Calculated properties

| Formula | Symmetry | System | Functional | Remark | Result |
|---|---|---|---|---|---|
| clean W(110) | - | band of the Mo-Cl stretch of Cl bonded to Mo (one mode per cell) at the reacting site after the step MoO2Cl2 → MoO2Cl* + Cl*, 1.1 nm² per periodic cell | r2SCAN+rVV10 | such values missed their lab check in r2SCAN+rVV10; the product may have lower forms | wave number (harmonic) 376 cm⁻¹ |
| missing arsenic atom near the interface of Al0.25Ga0.75As coherently grown on GaAs(001) | - | d = 0.7 Å from interface 1 into GaAs, NN: 4 Ga | HSE06 hybrid DFT | one site in one model; the defect moves or rebonds away from this site; not converged with the cell's size; this method missed its lab check | effective correlation energy U for defect charge q = -1 0.62 eV; effective correlation energy U for defect charge q = -2 -0.48 eV |
| the aqueous oxidation of the Si-P bond of Si(OH)3-PH2 (a cluster model of phosphorus-doped silicon) by HO2⁻ | - | 3 further explicit waters, etchant at 1 mol/L, an alternative to the lowest path found, multistep oxidation | LC-ωPBE-D3(BJ)/SMD//B3LYP-D4 | this method missed its lab check | free energy of activation ΔG_act (25 °C, max. rise from reactants or any prior minimum) 82.7 kJ/mol |
| amorphous phase of In-Ga-Zn-O with 1:1:2 cation stoichiometry | - | O atom (of a hydroxyl; neighbours Zn at 1.90 Å (which has 4 O), Zn at 2.06 Å (4 O), In at 2.32 Å (6 O); H at 1.008 Å; 1.01 Å from the defect) at interstitial H (charge +1; as a hydroxyl; nearest metals Zn at 2.4 Å, Zn at 2.6 Å, Zn at 2.8 Å, Ga at 2.9 Å and In at 3.0 Å), spectral broadening 1 eV, measured ZnO peak used as the energy calibration standard | r2SCAN with half a core hole | such values missed their lab check; a learned potential made the glass; includes a lasting rearrangement of the glass | E_onset (O K-edge, σ = 0.25 Mb) 533.85 eV; intensity-weighted mean energy of the O K-edge absorption (528–548 eV) 540.27 eV; energy of the 1st of 5 peaks in the oxygen K-edge X-ray absorption spectrum 535.3 eV; position of the 2nd of 5 oxygen K-edge absorption peaks 538.0 eV; O K-edge photoabsorption peak location (no. 3 of 5) 540.2 eV; 4th peak energy in O K-XANES (of 5 peaks) 541.7 eV |
| hydroxylated monoclinic HfO2(-111), with 2.3 terminal OH and 2.3 bridging OH per nm² | - | reaction O-H* + ZrBr4 → O-ZrBr3* + HBr (first ligand exchange), 1.31 nm² cell | transition-state theory on r2SCAN+rVV10 | this method missed its lab check on barriers; a barrierless path may exist; a higher saddle may lie on the way; a lower path may exist; other bonds change too; the products lie above the transition state | common logarithm of the rate coefficient in s⁻¹ for reaction from the adsorbed state at T = 100 °C -3.9; common logarithm of the rate coefficient in s⁻¹ for reaction from the adsorbed state at T = 200 °C -0.2; common logarithm of the rate coefficient in s⁻¹ for reaction from the adsorbed state at T = 300 °C 2.2; common logarithm of the rate coefficient in s⁻¹ for reaction from the adsorbed state at T = 400 °C 3.9 |
| bare wurtzite ZnO(10-10) | - | F atom (bonded to 3 Zn of the surface) of the adsorbed product of the step WF5* → WF4* + F* (earlier: WF6 dissociates at its bond to F), coverage 0.75 per nm² | PBEsol ΔSCF on r2SCAN+rVV10 geometries | its lab check passed, but had no case like this; the product may have lower forms | F 1s binding energy (referenced to the vacuum level of the adsorbate-free surface, calibrated to one measured line) 690.13 eV |
| decomposition of SiCl2N(C(CH3)(NCH(CH3)2))(CH(CH3)2)* to iPr-amd* and SiCl2* on the Ni/Si termination of NiSi(010) (b < a < c axis convention) | - | iPr-amd: N,N'-diisopropylacetamidinate | rev-vdW-DF2 | not checked against measurements | ΔE of reaction with adsorbates at infinite separation -0.79 eV |
| amorphous phase of In-Ga-Zn-O with 3:1:1 cation stoichiometry | - | O atom (bonded to 3 In; 3.37 Å from the defect) at interstitial H (charge -1; as H on metal; nearest metals Zn at 1.6 Å, In at 1.9 Å, In at 2.3 Å, Zn at 3.0 Å and Zn at 3.5 Å) | LAK on r2SCAN geometries | such values missed their lab check; a learned potential made the glass; usually not the lowest form at this charge | ¹⁷O quadrupolar coupling constant C_Q 5.48 MHz |
| silylated amorphous SiO2 at coverages of 2.1 nm⁻² for OSi(CH3)3 and 2.1 nm⁻² for OH | - | band of the antisymmetric Si-C stretch of CH3 bonded to Si (mixed with the rock of CH3 bonded to Si; 5 modes per cell), 1.5 nm² per periodic cell | rev-vdW-DF2 | one small patch, and a learned potential made the glass | mean bond length ⟨r⟩ of the stretching bonds 1.871 Å |
| atomic H adsorbed on Al-terminated θ-CuAl2(001) precovered with 13.7 H per nm² | - | 1.83 nm² cell | r2SCAN+rVV10//rev-vdW-DF2 | the same calculation in rev-vdW-DF2 missed its lab check on clean surfaces; the surface itself rearranges; may include a further rebuilding of the surface; the clean surface's cell may differ in width | shift in adsorption energy vs. the clean surface (positive if weaker) -0.07 eV |
| SiH3 on acac-precovered Mo(110) (2.3 acac/nm²) | - | 1.75 nm² cell, acac: acetylacetonate | rev-vdW-DF2 | this method missed its lab check on clean surfaces; the layer has a lower arrangement that the search missed | formation energy with SiH4(g) and H2(g) as reference states -1.92 eV |
| bare Ta(110) | - | band of the C-H stretch of CH bonded to two C and Ru (5 modes per cell) at the reacting site after the step RuCp2 → Ru(C5H5)* + C5H5*, 1.2 nm² cell | rev-vdW-DF2 | not checked against measurements; the product may have lower forms | out-of-plane IR intensity per cell 1.8 km/mol |
| Al2O3 layer on the (0001) surface of Al0.25Ga0.75N | - | N atom (bonded to 3 Ga at 1.86 to 1.88 Å; 0.0 Å from the defect's centre; 1.0 Å into the Al0.25Ga0.75N from the interface at the N face (000-1) of Al0.25Ga0.75N) at an N dangling bond (backed by three Ga) (charge -1; 1.0 Å into the Al0.25Ga0.75N from the interface at the N face (000-1) of Al0.25Ga0.75N) in a stack | HSE06 ΔSCF | atoms' shifts narrowly missed their lab check; one small model of the interface; the glass has partly ordered | defect-induced shift in the N 1s binding energy of the same atom -2.62 eV |
| thermal atomic layer deposition of Pt on Pt(111) using Pt(CH2CHCH2)2, CH3CH2I and H2, pulsed in that order | - | doses: 10 Pa for 2 s then 100 Pa for 10 s then 100 Pa for 10 s, with 5 s purges | a mean-field microkinetic model on RPBE//rev-vdW-DF2 (worse than guessing on published processes) | this model missed its lab check; the precursor already loosens a ligand as it lands; the model has no sink for the precursor's carbon, so any that stays limits growth; unlimited, CVD-like growth from an endless supply of gas, with solid C favoured | net GPC (Pt, 300 °C) 6.0 atoms/nm²; net GPC (Pt, 400 °C) 6.2 atoms/nm² |
| bixbyite indium oxide | - | defect pair of nitrogen replacing oxygen and gallium replacing indium, charge 0, spin 1/2, on the In site with 6 O at a mean 2.19 Å, about C1 symmetry, nucleus: N with 1 Ga at 2.00 Å and 3 In at 2.18 to 2.49 Å, part of the defect and with the most spin | r2SCAN on HSE06 geometries | - | ¹⁴N nuclear quadrupole coupling constant 4.75 MHz; spin density integrated over the atom's Voronoi cell 0.817 electrons |
| (Mg, Si) co-doped layered hexagonal AlN with 16.7% Mg and 16.7% Si on the cation sites, layers held flat | - | in-plane lattice fixed to that of wurtzite (0001) at +1% biaxial strain, one Al32Mg8Si8N48 special quasirandom structure | r2SCAN+rVV10 | - | effective coordination number around N 3.6; d_mean(N), bond length 1.836 Å |
| Ta(NtBu)(NEt2)3 adsorbed on fluorinated β-Ga2O3(010), with 2.9 terminal F and 8.7 bridging F per nm² | - | non-dissociative adsorption, θ = 0.49 nm⁻² | HSE06-D3//r2SCAN+rVV10 | not checked against measurements; the surface is metastable, as it has a lower form | energy of adsorption, negative when adsorption is favorable -2.93 eV |
| gas-phase protolysis Rh(EtCp)(cod) + HCl → Rh(cod)Cl + EtCpH | - | EtCpH: 1-ethylcyclopentadiene, cod: 1,5-cyclooctadiene | transition-state theory with Eckart tunneling on ωB97M-V//ωB97X-D3(BJ) | this method missed its lab check on rates | log10 P_rxn (per collision, T = 100 °C, high-pressure limit) -14.7; log10 P_rxn (per collision, T = 200 °C, high-pressure limit) -12.5; log10 P_rxn (per collision, T = 300 °C, high-pressure limit) -11.1; log10 P_rxn (per collision, T = 400 °C, high-pressure limit) -10.0 |
| third transition state in the aqueous cleavage of the Si-Si bond of Si(OSiH3)2(SiH3)-SiH3 (a cluster model of silicon under its native oxide) by F⁻ | - | 3 further explicit waters, etchant at 1 mol/L, associative path; at this point: Si-O forms | ωB97M-V/SMD//B3LYP-D4 | - | central Si atomic charge (IAO) 1.52 e; IAO charge on the leaving Si -0.29 e; Wiberg bond index of the forming Si–O bond 0.22 |
| gaseous GaMe2(CH2Ph) | - | name: (benzyl)dimethylgallium | G0W0@ωB97X-D3(BJ)//ωB97X-D3(BJ) | not checked against measurements | binding energy of occupied level 14, counted from the highest, with levels of like energy grouped 16.9 eV; binding energy of occupied level 15, counted from the highest, with levels of like energy grouped 18.8 eV; binding energy of occupied level 16, counted from the highest, with levels of like energy grouped 19.6 eV; binding energy of occupied level 17, counted from the highest, with levels of like energy grouped 21.6 eV; binding energy of occupied level 18, counted from the highest, with levels of like energy grouped 23.4 eV; binding energy of occupied level 19, counted from the highest, with levels of like energy grouped 24.2 eV |
| Si(111), with one H on each top Si atom | - | C atom (in C2H2F3O2; bonded to 3 F and C) of reacted CF3COOH (turned into C2H2F3O2 (with H from the slab, on Si)), coverage 0.87 per nm² | PBEsol ΔSCF on r2SCAN+rVV10 geometries | not checked against measurements; other products may be lower | C 1s core-level shift with respect to C bound to 3 F and another C in gaseous CF3COOH -2.09 eV |
| aqueous oxidation of the Si-Si bond of SiH2(NH2)-SiH3 (a cluster model of silicon-rich nitride) by H2O2 | - | microsolvated by 3 additional H2O, c(etchant) = 1 mol/L, oxidation in multiple steps | DLPNO-CCSD(T)/CBS//B3LYP-D4 plus ωB97M-V/SMD solvation | this method missed its lab check; probably overstates the barrier, as another protonated group would leave first | free energy of activation ΔG_act (25 °C, max. rise from reactants or any prior minimum) 69.7 kJ/mol; per-bond log10 TST rate (rate in s⁻¹) for 1 M etchant at T = 25 °C 0.6 |
| Hf(HBr)(NH2)Br* formation from Hf(NH3)Br2* on Hf/N-terminated HfN(100) | - | - | RPBE//rev-vdW-DF2 | only an estimate, as no saddle converged | E_TS − E_IS, with the adsorbed reactant as initial state 1.61 eV |
| H-Ge(111) surface with each top Ge atom singly terminated | - | etch step (*Ge)2GeCl2 + HCl(g) → (*Ge)GeCl3 + *GeH (HCl breaking the Ge-Ge back bond; once the site has reacted with 1 HCl), A_cell = 1.25 nm² | r2SCAN+rVV10 | - | change in surface-normal dipole per cell at the TS vs. the pre-reaction surface (outward positive) -0.11 e Å; Hirshfeld (stockholder) charge of the reacting chlorine atom in the activated complex -0.05 e; Hirshfeld (stockholder) charge of the reacting hydrogen atom in the activated complex 0.00 e; change in outward dipole moment per cell from the initial surface to the adsorbed products -0.13 e Å |
| cubic scandium oxide | - | defect pair of a vacancy on the oxygen sublattice and aluminum replacing scandium, charge +2, on the Sc site with 6 O at 2.08 to 2.16 Å, atom: Al with 5 O at 1.82 to 1.95 Å, part of the defect | HSE06 ΔSCF on r2SCAN geometries | such values missed their lab check, which had only other elements | Al 2p binding energy minus that of aluminum substituting for scandium in charge state 0 0.48 eV |
| zinc-blende gallium arsenide | - | defect pair of a vacancy on the gallium sublattice and beryllium replacing gallium, total spin moment of 3 μB in the -1 charge state and 2 μB in the -2 charge state, with a metastable structure in the -1 charge state | r2SCAN + one-dimensional multiphonon theory with HSE06 coupling | the spin is unsure; the pair isn't bound at some charges; from an extrapolated curve; other routes probably dominate; such values missed their lab check badly, and real capture can be far faster | electron trapping cross-section at 300 K, direct multiphonon mechanism, trap charge -1 before capture 2.6e-24 cm² |
| amorphous phase of In-Ga-Zn-O with 4:1:1 cation stoichiometry | - | Zn atom (neighbours O at 1.90, 1.98 and 2.12 Å; H at 1.75 Å; nearest metal In at 3.04 Å; 1.75 Å from the defect) at interstitial H (charge -1; as H on metal; nearest metals Zn at 1.8 Å, In at 1.8 Å, Zn at 3.2 Å, Ga at 3.4 Å and Ga at 3.7 Å) | r2SCAN ΔSCF | not checked against measurements; a learned potential made the glass; usually not the lowest form at this charge; includes a lasting rearrangement of the glass; without the cell's charged background, about 0.2 eV higher per unit of positive charge | Zn 2p core-level binding energy shift relative to the Zn average in the defect-free film -0.03 eV |
| CH2C(O)CC(CH)O(ads) on O-precovered Ir(211) with an O areal density of 3.7 × 10^14 cm⁻² | - | slab cell with a surface area of 1.09 nm² | rev-vdW-DF2 | this method missed its lab check on clean surfaces | formation energy E_f with respect to gaseous CH4, H2O and H2 6.22 eV; shift in adsorption energy vs. the clean surface (positive if weaker) 1.21 eV |
| clean α-Al2O3(0001) surface | - | C atom (in C11H10Co2O5; bonded to O and Co; one of 5 alike) of the adsorbed product of the step CCTBA → CO* + C11H10Co2O5* (CCTBA dissociates at its Co-C bond), surface concentration Γ = 0.73 nm⁻² | r2SCAN on r2SCAN+rVV10 geometries | the product may have lower forms | C Bader charge (ground state) 0.89 e; difference between the highest and lowest initial-state C 1s shifts of like atoms 0.28 eV |
| zirconium carbide (ZrC) | Fm-3m | solute Ag atoms, chemical potentials bounded by the elemental phases or spontaneous vacancy formation, competing compounds not considered | optB86b-vdW on r2SCAN geometries | not checked against measurements | Q_int (equilibrium, Zr-rich, from the most stable site) 6.58 eV; Q_int (equilibrium, C-rich, from the most stable site) 5.39 eV |
| clean Al(111) | - | gain peak (mostly the symmetric C-H stretch of CH2 bonded to C and Ru) in the infrared difference spectrum (after less before, reacting groups only, field normal to the surface, 20 cm-1 line width) of the step Ru(dmbd)(CO)3 → Ru(dmbd)(CO)2* + CO* (dmbd = 2,3-dimethylbutadiene), 1.1 nm² per periodic cell | r2SCAN+rVV10 | such values missed their lab check in r2SCAN+rVV10; the product may have lower forms | wave number (harmonic) 3108 cm⁻¹ |
| amorphous In-Zn oxide (In:Zn = 1:5) | - | Zn atom (bonded to 4 O; 2.22 Å from the defect) at interstitial H (charge +1; as a hydroxyl; nearest metals Zn at 2.2 Å, Zn at 2.4 Å, Zn at 2.5 Å, Zn at 2.6 Å and Zn at 3.0 Å) | LAK on r2SCAN geometries | such values missed their lab check; a learned potential made the glass; includes a lasting rearrangement of the glass | ⁶⁷Zn NMR quadrupolar coupling parameter C_Q -22.0 MHz |